Simulation summary

At the DFT-PBEsol level, Bi substituting for Zn (site 4 of 5) in 15R-ZnS in R3m (1 in 15) shows a substitution energy E_sub of 3.0 eV.
According to MS-B86bl, the Sn(Ag) defect in monoclinic Ag₂CO₃ (1/12 substitution) (remark: doubtful: it includes the strain energy of another functional's geometry) has a substitution energy E_sub of -0.7 eV.
At the SevenNet-l3i5 (machine-learned potential) level, S substituting for O (site 2 of 5) in Lu2SiO5 in P21/c (1 in 20) shows a substitution energy E_sub of 3.7 eV.
According to DFT-PBEsol, Pb substituting for In in Mg9InSn2 in P4/mmm (1 in 4) has a substitution energy E_sub of 0.1 eV.
At the PET-OMat-S (machine-learned potential) level, the Hf(Y) defect in SrY₂Sn₉ in P4/mmm, tetragonal (1/4 substitution) shows a substitution energy E_sub of 1.8 eV.
At the DFT (r2SCAN) level, Zn substituting for Pd (site 4 of 4) in Sc3Pd7 in P-1 (1 in 21) shows a substitution energy E_sub of 0.2 eV.
According to DFT (r2SCAN), the As(Sb) defect in InGaPSb in P3m1, trigonal (1/9 substitution) has a substitution energy E_sub of -0.4 eV.
At the r2SCAN+rVV10 level, Au substituting for Ni in Y5NiPb3 in P63/mcm (1 in 4) shows a substitution energy E_sub of -1.0 eV.
At the PET-OMat-S (machine-learned potential) level, Ti substituting for Ta in TaNi9Sb2 in P4/mmm (1 in 4) shows a substitution energy E_sub of -0.6 eV.
According to hybrid DFT (HSE06), the Zr(V) defect in V₂Ru₃ in I4/mmm, tetragonal (1/10 substitution) has a substitution energy E_sub of 0.2 eV.
At the SCAN+rVV10 level, the Ir(Cr) defect in MoSi2-type Cr₂Al (1/18 substitution) (remark: doubtful: it includes the strain energy of another functional's geometry) shows a substitution energy E_sub of -1.8 eV.
According to DFT (r2SCAN), the Re(Ag) defect in L12 Pt₃Ag (1/8 substitution) has a substitution energy E_sub of -0.5 eV.
At the DFT (r2SCAN) level, the Cu(Au) defect in Pt₃Au₂ in P3̄m1, trigonal (1/14 substitution) shows a substitution energy E_sub of -0.5 eV.
At the r2SCAN+rVV10 level, the Pt(Ni) defect in MnPdNiAu in I4̄m2, tetragonal (1/8 substitution) (remark: doubtful: it includes the strain energy of another functional's geometry) shows a substitution energy E_sub of -0.5 eV.
According to DFT (LDA), a bismuth-for-iridium substitution in monoclinic Ir2RhTe6 in #12 (1/12 substitution) (remark: doubtful: it includes the strain energy of another functional's geometry) has a substitution energy E_sub of 1.4 eV.
At the hybrid DFT (HSE06) level, the Na(Ca) defect in CaHfPd₆ in P4/mmm, tetragonal (1/4 substitution) shows a substitution energy E_sub of 2.1 eV.
According to DFT-PBEsol, the Pb(Ge) defect in MgAg₂GeS₄ in I4̄, tetragonal (1/5 substitution) has a substitution energy E_sub of 1.1 eV.
At the r2SCAN+D3(BJ)-ATM level, the Ge(B) defect in Ca₃BSbO₃ in P6₃/mmc, hexagonal (1/6 substitution) shows a substitution energy E_sub of 4.2 eV.
At the DFT (r2SCAN) level, the In(Pt) defect in Ba₄PtO₆ in R3̄c, rhombohedral (1/4 substitution) shows a substitution energy E_sub of -1.4 eV.
At the DFT-PBEsol level, the Zn(Ga) defect (site 2 of 2) in CaGa₄O₇ in C2/c, monoclinic (1/8 substitution) shows a substitution energy E_sub of 3.3 eV.
At the r2SCAN+rVV10+SOC level, the Pb(Ga) defect (2-fold site) in ScNiGa₄ in P2₁/m, monoclinic (1/16 substitution) (remark: doubtful: it includes the strain energy of another functional's geometry) shows a substitution energy E_sub of 1.3 eV.
According to DFT-PBEsol, the Si(Ge) defect (site 4 of 12) in SnGe₃ in Cm, monoclinic (1/36 substitution) has a substitution energy E_sub of 0.1 eV.
At the vdW-DF3-opt2 level, the N(P) defect (site 1 of 4) in Ga₅AlP₄As₂ in Pm, monoclinic (1/8 substitution) (remark: doubtful: it includes the strain energy of another functional's geometry) shows a substitution energy E_sub of 1.0 eV.
At the r2SCAN+SOC level, the C(N) defect (site 3 of 6) in ZrTiN₂ in P4mm, tetragonal (1/24 substitution) shows a substitution energy E_sub of 1.7 eV.